Simulation summary

When Tl₉Te₇ (C2/m, #12) is calculated with r²SCAN+rVV10, the total magnetic moment per atom is 0.0 μ_B/atom. We ran r²SCAN on MgHg3 (Imm2) and found that its total magnetic moment per atom is 0.0 μ_B/atom. We ran HSE on CaGa₂N₂ (P6̄m2, #187) and found that its V/N is 13 Å3/atom. When Sr2MgAs2 (Cmc21) is calculated with HSE, the calculated energy band gap is 1.8 eV. We ran r²SCAN on LiRu2Si (Fm-3m) and found that its transport spin polarization (negative if minority spins dominate) is 0.0 %, its ωp,min over all directions is 8.69 eV, its maximum plasma frequency over all directions is 8.69 eV, its resistivity–mean free path product is 4.3 10⁻¹⁶ Ω m², its best-axis ρλ product is 4.3 10⁻¹⁶ Ω m² and its resistivity × electron MFP, worst axis is 4.3 10⁻¹⁶ Ω m². When K₂CdSn (Cmcm, #63) (temperature: 300) is calculated with scattering in proportion to the density of states in r²SCAN, the thermopower of the undoped material at 300 K with DOS-proportional scattering is -173 uV/K. When Rb₄Au₃Br (Im3̄m, #229) is calculated with r²SCAN+rVV10, the theoretical density is 6.33 g cm⁻³, the ΔE vs. competing phases is 25 meV/atom and the cohesive energy is 2.70 eV atom⁻¹. When TiGe₂TeF₆ (P1, #1) is calculated with r²SCAN+D4, the theoretical density is 3.86 g cm⁻³ and the ΔE vs. competing phases is 81 meV/atom.